Simulation summary

Within r2SCAN, vacancy-mediated oxygen diffusion on the nitrogen sublattice in cubic boron nitride (path: the lowest for long-range travel, charge +2) (remark: the pair may not be bound; a rival form or path lies close; not checked against measurements) is found to have a migration volume (positive if pressure raises the barrier) of 5.5 Å^3, a dE_m/dε for in-plane biaxial strain, (001) plane (ε > 0 in tension, min. over orientations) of -400 meV/%, a highest slope of migration energy vs. tensile biaxial strain in the (001) plane among hop orientations of 26 meV/%, a smallest signed change in migration barrier per unit tensile strain over all orientations, uniaxial stress along [110] of -218 meV/% and an upper limit over orientations of the slope of hopping barrier versus tensile strain, uniaxial loading along [110] of 155 meV/%.
A vacancy–zirconium defect pair (v_O–Zr_Si) in α-quartz silica (space group P3₂21) (N↑ − N↓ equivalent to 1 μB at q = +1 and 0 μB at q = 0) was studied in r2SCAN (remark: one charge is never the lowest (negative U)), where its configuration-coordinate difference ΔQ between the q = +1 and q = 0 equilibrium geometries equals 2.35 amu^½ Å and its largest shift in atomic position between the relaxed +1 and 0 charge states equals 0.30 Å.
Within r2SCAN with semicore states, an O atom (bonded to 1 In, 1 Ga and 2 Zn at 1.89 to 2.23 Å) in amorphous oxide with a metal composition of In:Ga:Zn = 1:1:2 (defect-free, melt-quenched sample 8) (remark: such values missed their lab check; a learned potential made the glass) is found to have an oxygen-17 quadrupolar coupling C_Q of -1.70 MHz.
CO* → C* + O* on Cl-precovered Mo(110) (8.9 Cl atoms/nm²) (cell cross-section 1.12 nm^2) was studied in optB88-vdW//rev-vdW-DF2 (remark: not checked against measurements; the surface itself rearranges; the layer rearranges into a higher form than its reference, and a lower one may exist), where its reaction energy E_rxn, non-interacting separate adsorbates equals -1.44 eV.
a 4-atom Zn cluster on bare MgO(100) (unreacted with the surface) was studied in HSE06+D3(BJ)//r2SCAN+rVV10 (remark: the same calculation in r2SCAN+rVV10 missed its lab check), where its relative energy of the upright or heaped isomer with respect to the flat-lying isomer equals -0.30 eV.
Within r2SCAN on HSE06 geometries, mercury on the gallium site (Hg_Ga) in β-gallium oxide (space group C2/m) (charge 0, spin 1/2, on the Ga site with 6 O at a mean 2.00 Å, about C1 symmetry, nucleus: O with 3 Ga at 1.87 to 2.10 Å and 1 Hg at 2.23 Å, 2.23 Å from the atom with the most spin) (remark: in a test radical the isotropic part was over 25% off the all-electron value) is found to have an isotropic hyperfine interaction with the oxygen-17 nucleus of -42.9 MHz and a ¹⁷O dipolar hyperfine coupling T (A∥ = a_iso + 2T) of -23.7 MHz.
The surface step with line direction [010] on the (100) plane of tungsten (space group Im3̄m) (vicinal (901), 14.2 Å terraces, step height 1 ML, no reconstruction, W site with CN = 8 for r_cut = 3.28 Å) was studied in PBEsol, where its outward displacement from the bulk position normal to the vicinal surface equals -0.20 Å, its mean signed deviation of bond lengths from their bulk values equals -3.0 % and its occupied d-band center relative to the Fermi level equals -2.17 eV.
Within HSE06, a Si dangling bond (backed by two Si and one O) near the interface of Al2O3/SiO2 on Si(001) (0.5 Å into the Si from interface 1, the upper (001) face of Si against SiO2, total charge 0, reaction: Si• + H2 → Si-H + H) (remark: one path at one site in one model; this method missed its lab check) is found to have a reaction energy ΔE_r with non-interacting reactants and non-interacting products of 0.91 eV.
Within TASK, C_i near the SiO₂/4H-SiC(112̄0) interface (4H-SiC, 0.7 Å in from interface 2, coordinated by 1 C and 3 Si when charged +2 and by 1 C and 3 Si when charged -2) (remark: one site in one model; shallow levels aren't counted; includes a wider rearrangement of the stack; the defect moves or rebonds away from this site; its depth differs with its charge) is found to have a favoured charge state with the Fermi energy at the 4H-SiC VBM of 2 e and a q(E_F = E_C), 4H-SiC of -2 e.
An O atom (bonded to 2 Ga and 1 Zn; 3.69 Å from the defect) at interstitial H (charge -1; as H on metal; nearest metals Zn at 1.7 Å, Zn at 1.8 Å, Zn at 2.3 Å, Zn at 2.4 Å and Zn at 2.7 Å) in a-Ga-Zn-O (cation ratio Ga:Zn = 1:1) was studied in HSE06 on r2SCAN geometries (remark: such values missed their lab check; a learned potential made the glass; usually not the lowest form at this charge; includes a lasting rearrangement of the glass), where its oxygen-17 quadrupolar coupling C_Q equals 5.58 MHz.
HCOOH adsorbed on the Ru(101̄5) surface precovered with 8.9 × 10^14 CO/cm² (cell cross-section 1.35 nm^2) was studied in r2SCAN+rVV10//rev-vdW-DF2 (remark: the same calculation in rev-vdW-DF2 missed its lab check on clean surfaces; the layer rearranges into a higher form than its reference, and a lower one may exist; the search may have missed a lower arrangement of the layer), where its adsorption energy E_ads (negative = bound) equals -1.25 eV.
a ligand-transfer intermediate in the gas-phase reaction HfI₄ + TiCl₄ → HfClI₃ + TiCl₃I (singlet state, old and new bonds both present) was studied in ωB97X-D3(BJ), where its S − ΣS(free reactants) at 298 K, 1 bar equals -151.4 J/(mol K) and its Hirshfeld charge of the first reactant fragment equals 0.08 e.